First-principles data

AlSiP (P3m1) by LAK (remark: doubtful: it includes the strain energy of another functional's geometry) => energy of formation -0.4 eV/atom
In₄As₃P (#8) by r2SCAN meta-GGA => energy of formation -0.4 eV/atom